crystal; space group; theory; remark; result
TaNiAgAl; No. 216; SevenNet-0 (machine-learned potential); -; lowest optical-branch frequency at the BZ center (negative for an imaginary mode) 122.9 1/cm
Hg2Li2SrP2; R-3m; MACE-MPA-0 (machine-learned potential); -; lowest optical-branch frequency at the BZ center (negative for an imaginary mode) 42.83 1/cm
Fe5Ni4Si3; No. 12; SevenNet-0 (machine-learned potential); doubtful: it relaxed to a cell whose proportions differ from the given one's by over 8%; lowest optical-branch frequency at the BZ center (negative for an imaginary mode) 46.93 1/cm
SrNi2Si2; No. 139; GGA-PBEsol; -; lowest optical-branch frequency at the BZ center (negative for an imaginary mode) 119.1 1/cm
K2SiS3; No. 12; GGA-PBEsol; -; "lowest optical-branch frequency at the BZ center (negative for an imaginary mode) 38.12 1/cm; average high-frequency dielectric constant 3.582; static refractive index n(0) averaged over directions 1.893"
Ti3TaCo4; No. 166; EAM (force field); -; lowest optical-branch frequency at the BZ center (negative for an imaginary mode) 90.92 1/cm
CaSnN2; No. 129; GGA-PBEsol; -; "lowest optical-branch frequency at the BZ center (negative for an imaginary mode) 48.55 1/cm; optical absorption threshold at 10 per micron 2.246 eV; 589 nm reflectivity 26.02 %; refractive index at 589 nm 3.038; absorption index k at 589 nm 0.346; refractive index at 193 nm 2.311"
HfW3N2; No. 99; PET-OMat-S (machine-learned potential); -; lowest optical-branch frequency at the BZ center (negative for an imaginary mode) 99.86 1/cm